We ran GGA-PBEsol on C3Hf2Nb in Immm, no. 71 and found that its ΔEf is -0.92 eV/atom.

We ran SCAN on Zr2TaNb2N5 in Imm2 (remark: doubtful: it includes the strain energy of another functional's geometry) and found that its ΔEf is -1.40 eV/atom.

When InCu3O2 in R-3m is calculated with GGA-PBEsol, the ΔEf is -0.38 eV/atom.

We ran PBE+D3(BJ) on S5Te3TiVW2 in Cm, no. 8 and found that its ΔEf is -0.72 eV/atom.

We ran PET-OMAD-S (machine-learned potential) on CGe4Si5 in I-4m2, no. 119 and found that its ΔEf is 0.18 eV/atom.

When AuPd in R-3m, no. 166 is calculated with GGA-PBEsol, the ΔEf is -0.06 eV/atom.

We ran PET-OMAD-S (machine-learned potential) on PbSiGe2 in Cm and found that its ΔEf is 0.20 eV/atom.

We ran GGA-PBE on CdO6Sn3Zn2 in Cm, no. 8 and found that its ΔEf is -1.17 eV/atom.

We ran GGA-PBEsol on ordered Si1.5Ge0.5C in Cc, no. 9 and found that its ΔEf is 0.10 eV/atom.

When a sheet of HfSnZr2O8 is calculated with optB88-vdW, the ΔEf is -2.92 eV/atom.

When SeSn3Te2 in C2/m, no. 12 is calculated with r²SCAN, the ΔEf is -0.30 eV/atom.

When C2IrY in Amm2, no. 38 is calculated with GGA-PBE, the ΔEf is -0.35 eV/atom.